Simulation summary

r²SCAN gives barium oxide in P6_3/mmc, no. 194 a ρ of 5.118 g/cm3, a mean nearest-neighbour distance of 2.620 angstrom, a unit cell dimension a of 4.539 angstrom, a c of 5.577 angstrom and an avg. NN distance at the Ba site (4 neighbors) of 2.662 angstrom. When BaO (Fm-3m) is measured, the density is 5.992 g/cm³.

GGA-PBEsol gives AlCuPdBa in R3m, no. 160 a ρ of 5.987 g/cm3, a mean nearest-neighbour distance of 2.700 angstrom, a unit cell dimension a of 4.331 angstrom, a c of 17.12 angstrom and an avg. NN distance at the Cu site (6 neighbors) of 2.596 angstrom.

r²SCAN gives Al3Ni2Cu in P4/mmm, no. 123 a ρ of 5.999 g/cm3, a mean nearest-neighbour distance of 2.486 angstrom, a unit cell dimension a of 2.888 angstrom, a c of 8.688 angstrom and an avg. NN distance at the Cu site (8 neighbors) of 2.554 angstrom.

r²SCAN gives GaCuLa in Imm2, no. 44 a ρ of 7.027 g/cm3, a mean nearest-neighbour distance of 2.768 angstrom, a unit cell dimension a of 4.515 angstrom, a b of 7.444 angstrom, a c of 7.655 angstrom and an avg. NN distance at the Cu site (3 neighbors) of 2.612 angstrom.

r2SCAN+rVV10 gives Mo4HfSe9Te in P3m1, no. 156 a ρ of 7.160 g/cm3, a mean nearest-neighbour distance of 2.581 angstrom, a unit cell dimension a of 3.430 angstrom and an avg. NN distance at the Mo site (6 neighbors) of 2.558 angstrom.

r²SCAN predicts that Mg5Si in P-62m, no. 189 has a ρ of 2.002 g/cm3, a mean nearest-neighbour distance of 3.012 angstrom, a unit cell dimension a of 5.306 angstrom, a c of 5.088 angstrom and an avg. NN distance at the Mg site (12 neighbors) of 3.085 angstrom.

r²SCAN gives ScNi2Ge2 in I4/mmm, no. 139 a ρ of 6.879 g/cm3, a mean nearest-neighbour distance of 2.449 angstrom, a unit cell dimension a of 3.883 angstrom, a c of 9.849 angstrom and an avg. NN distance at the Sc site (16 neighbors) of 3.068 angstrom.

r²SCAN predicts that Zn7V in Fm-3m, no. 225 has a ρ of 7.577 g/cm3, a mean nearest-neighbour distance of 2.701 angstrom, a unit cell dimension a of 7.640 angstrom and an avg. NN distance at the V site (12 neighbors) of 2.701 angstrom.